{"formula": "Ge grown at 900 °C and doped with Ga to 10^19.8 cm⁻³", "xc": "r2SCAN", "remark": "in holes, at the solubility limit", "log10 of the doping limit per cm³": 20.94}